DFT results

At the a dielectric-dependent hybrid + spin-orbit coupling level, the PbSn0.5Ti0.5O3/KTaO3 interface on a (001) SrSnO3 substrate (remark: this method failed a lab check: barrier for electrons) shows a CBO (second layer − the first layer) of -0.221 eV. At the HSE06 + spin-orbit coupling level, the InGaAs (93.75% In)/In0.875Al0.125As0.375P0.25Sb0.375 interface on a (001) In0.9375Ga0.0625As substrate shows a CBO (second layer − the first layer) of 0.428 eV, a VBO (first layer − the second layer) of -0.255 eV, a computed band gap Eg of the first layer of 0.317 eV and a computed band gap Eg of the second layer of 0.490 eV. At the HSE06 + spin-orbit coupling level, the InGaAs (75% In)/InAlAs (50% In) interface on a (001) InP substrate shows a CBO (second layer − the first layer) of 0.643 eV, a VBO (first layer − the second layer) of 0.337 eV, a computed band gap Eg of the first layer of 0.448 eV and a computed band gap Eg of the second layer of 1.43 eV. At the HSE06 + spin-orbit coupling level, the InGaSb (68.75% In)/InAlSb (75% In) interface on a (001) InSb substrate (remark: a layer has next to no gap) shows a CBO (second layer − the first layer) of 0.370 eV, a VBO (first layer − the second layer) of 0.145 eV, a computed band gap Eg of the first layer of -0.128 eV and a computed band gap Eg of the second layer of 0.387 eV.